{"formula": "isolated Y adatom on clean β-Si3N4(0001)", "xc": "rev-vdW-DF2", "remark": "the same calculation in r2SCAN+rVV10 missed its lab check on barriers; the adatom is metastable, as it's lower once it enters or rearranges the surface; it may sink or react before it hops; the surface is metastable, as it has a lower form", "adatom migration barrier for hopping in the most favorable direction [eV]": 1.747}